Computed values

We ran r²SCAN on zirconium replacing hafnium (3-fold site) in Hf<sub>4</sub>SeS (P-6m2) (sublattice concentration 1/16) and found that its a is 3.413 Å, its cell parameter along the c axis is 12.00 Å, its doped-site bond distance d<sub>avg</sub>, averaged over the 3 nearest neighbours is 2.654 Å and its relative change in volume per atom is 0.329 %.

We ran rev-vdW-DF2 on Ni<sub>3</sub>Cu<sub>3</sub>Sn<sub>2</sub> (Pmmm) and found that its density of states within about 0.4 eV of the Fermi energy is 0.511 states/eV per atom.

We ran optB88-vdW on Sr<sub>2</sub>Mg<sub>2</sub>AgAu<sub>3</sub>Zn<sub>2</sub> (C2) and found that its density of states within about 0.4 eV of the Fermi energy is 0.458 states/eV per atom.

We ran rev-vdW-DF2 on Ti<sub>2</sub>CSb(11-20) surface (R-3m) (film thickness 8.0 Å) (remark: doubtful: it includes the strain energy of another functional's geometry) and found that its surface formation energy is 1.8 J/m².

We ran HSE12 on Ag<sub>2</sub>HgGeS<sub>2</sub>Te<sub>2</sub>(110) surface (Fmm2) (film thickness 12.0 Å) and found that its calculated direct gap E<sub>g</sub>,dir is 2.129 eV.

When Pd<sub>6</sub>Ge<sub>2</sub>As (P-62m) is calculated with GGA-PBEsol, the formation energy per atom is -0.5 eV atom⁻¹.

When Mn2CoZn (F-43m) is calculated with MACE-MPA-0 (machine-learned potential), the formation energy per atom is 0.0 eV atom⁻¹.

When Tl<sub>2</sub>ReCl<sub>2</sub>Br<sub>4</sub>(001) surface (C2/m) (film thickness 5.9 Å) is calculated with optB88-vdW (remark: not the ground state), the maximum local spin moment is 2.241 Bohr magnetons.

When YbFe<sub>2</sub>(10-10) surface (P6<sub>3</sub>/mmc) (film thickness 8.6 Å) is calculated with GGA-PBEsol (remark: doubtful), the surface formation energy is 1.4 J/m².

We ran vdW-DF3-opt2 on GaAl4N2As3 (R3m) (remark: doubtful: it includes the strain energy of another functional's geometry) and found that its formation energy per atom is -0.4 eV atom⁻¹.

When a neutral Sn-on-Si antisite in Zr5Sn3Si (P63/mcm) (36-atom cell, from the pure elements) is calculated with r²SCAN, the formation energy is 1.3 eV.

When the (11-20) surface of BaIr (P63/mmc) (7.9 Å film) is calculated with HSE (remark: doubtful), the work function is 2.6 eV.

We ran r²SCAN on Na2CdSnSe4 (I-42m) and found that its volume is 26 Å3/atom.

When nitrogen replacing oxygen (site 1 of 4) in Na<sub>2</sub>ZnGeO<sub>4</sub> (Pc) (sublattice concentration 1/16) is calculated with GGA-PBEsol, the net spin magnetization integrated over the cell is 1 Bohr magnetons and the maximum local spin moment is 0.600 Bohr magnetons.

We ran GGA-PBEsol on discandium carbide(10-11) surface (R-3m) (film thickness 14.1 Å) and found that its density of states within about 0.2 eV of the Fermi energy is 0.917 states/eV per atom.

We ran r2SCAN+rVV10 on MgY<sub>2</sub>GeO<sub>6</sub>(11-20) surface (R-3) (film thickness 5.4 Å) and found that its E<sub>vac</sub> − E<sub>CBM</sub> is 2.7 eV.